crystal & case & method & shortest Mn-Ir distance from the solute [Å] & Bader charge of the Mn solute [e] & Hirshfeld magnetic moment of the Mn solute [μB] & Voronoi volume of the Mn solute [Å³] \\
\hline
Mn solute atom at the [001] symmetric tilt Σ5 (310) grain boundary in face-centred cubic Ir & energetically preferred site, 0.94 nm² of boundary area per solute atom & DFT-r2SCAN & 2.74 & 1.05 & 3.89 & 17.2 \\